Compound & System & Theory & Remark & Step in the planar-averaged electrostatic potential, upper vacuum minus lower [V] \\
\hline
single-layer PtSe2 stacked on polar single-layer In2Te3 with the α-In2Se3 structure & PtSe2 (2×2) rotated 30° on the six-coordinate face of the polar monolayer (√3×√3), the latter strained to match and polarized away from the interface & HSE06-D3(BJ) on r2SCAN+rVV10 geometries & not checked against measurements & -1.099 \\
H-WTe2 monolayer on a polar monolayer of CuInP2S6 & √3×√3 on 1×1 cells, rotated by 30°, the polar layer strained to fit, the polar layer's dipole towards H-WTe2, which lies on its side with the Cu & HSE06-D3(BJ) on r2SCAN+rVV10 geometries & not checked against measurements & 0.625 \\
1L-SnS2 on polar 1L-CuBiP2S6 & √3×√3 overlayer rotated by 30° on a 1×1 polar layer strained to match it, the polar layer's out-of-plane polarization pointing into SnS2, which sits on the side holding the Cu & HSE06-D3(BJ) on r2SCAN+rVV10 geometries & not checked against measurements & 0.325 \\
AlInSe2Te in a single α-In2Se3-type layer with bottom-up stacking Se, Al, Te, In, Se & reversed polarity (4-fold metal at top), cell clamped to the polar one (4-fold metal at bottom) & LDA & not checked against measurements; the polar form is unstable & 1.201 \\
1L InS (GaSe type) on polar 1L Ga2Se3 (α-In2Se3 type) & 1×1/1×1 commensurate cells, polar layer strained to fit, polarization directed away from InS (GaSe type), which sits on the polar layer's sixfold face & optB86b-vdW & not checked against measurements & -1.037 \\
1L-GaS on polar 1L-CuBiP2S6 & √3×√3 overlayer rotated by 30° on a 1×1 polar layer strained to match it, the polar layer's out-of-plane polarization pointing into GaS, which sits on the side holding the Cu & HSE06-D3(BJ) on r2SCAN+rVV10 geometries & not checked against measurements & 0.328 \\